Calculated properties

ZnHg2Cd3Se6 [Pm], Sb-on-Se substitution (site 5 of 6), substitution level 1/12; DFT (r2SCAN) (remark: doubtful: the moment doesn't fit the electron count, so bands are partly filled on this k-mesh); calculated energy of the lowest unoccupied state relative to the highest occupied state: 0.000 eV
Mg2Pb3S5 [C2/m], Bi substituting for Pb (site 1 of 2), 1 in 12; hybrid DFT (HSE06); calculated energy of the lowest unoccupied state relative to the highest occupied state: 0.000 eV
Hg2SSe [I-42d]; hybrid DFT (HSE06); calculated energy of the lowest unoccupied state relative to the highest occupied state: 0.042 eV
Si13C [Imm2], neutral interstitial Si, 28-site supercell; DFT-PBEsol; calculated energy of the lowest unoccupied state relative to the highest occupied state: 0.000 eV
InSc2N3 [P4/nmm], Si-on-N substitution (next to 1 In and 5 Sc), doped with 16.7% silicon; hybrid DFT (HSE06); calculated energy of the lowest unoccupied state relative to the highest occupied state: 0.000 eV
inverse perovskite InTi3N, Ge-on-In substitution, doped with 25% germanium; DFT-PBEsol; calculated energy of the lowest unoccupied state relative to the highest occupied state: 0.000 eV
SbSe2, Sn substituting for Sb in a sheet, 1 in 12; DFT (LDA); calculated energy of the lowest unoccupied state relative to the highest occupied state: 0.000 eV
Ga2In3Sb5 [Cm], neutral O at an interstitial site, 30-site supercell; DFT (LDA); calculated energy of the lowest unoccupied state relative to the highest occupied state: 0.019 eV
scrutinyite (lead(IV) oxide), Sb-on-Pb substitution, substitution level 1/8; hybrid DFT (HSE06); calculated energy of the lowest unoccupied state relative to the highest occupied state: 0.000 eV
Sn3Ge11Si2 [P3m1], neutral Sn-on-Ge antisite (site 3 of 11), 48-atom cell; HISS; calculated energy of the lowest unoccupied state relative to the highest occupied state: 0.070 eV
VZn2AcN4 [I-42m], neutral Zn antisite on the N site, 32-site supercell; r2SCAN0; calculated energy of the lowest unoccupied state relative to the highest occupied state: 1.401 eV; total magnetic moment per cell: 1 Bohr magnetons; largest atomic spin magnetic moment: 0.694 Bohr magnetons
Al2Ga3BAs6 [P3m1]; DFT-PBEsol; calculated energy of the lowest unoccupied state relative to the highest occupied state: 0.039 eV
wolframite-type ScNbO4 [P2/c], Er substituting for Nb, 1 in 4; hybrid DFT (HSE06); calculated energy of the lowest unoccupied state relative to the highest occupied state: 0.288 eV; total magnetic moment per cell: 5 Bohr magnetons; largest atomic spin magnetic moment: 3.239 Bohr magnetons
SC16 gallium(III) arsenide [Pa-3], Ge-on-As substitution, substitution level 1/16; hybrid DFT (HSE06); calculated energy of the lowest unoccupied state relative to the highest occupied state: 0.000 eV
SnCdPb2Se4 [P2/m], neutral Sn antisite on the Cd site, 32-site supercell; hybrid DFT (HSE06); calculated energy of the lowest unoccupied state relative to the highest occupied state: 0.126 eV
Sc4C3 [I-43d], As-on-C substitution, substitution level 1/12; DFT-PBEsol; calculated energy of the lowest unoccupied state relative to the highest occupied state: 0.000 eV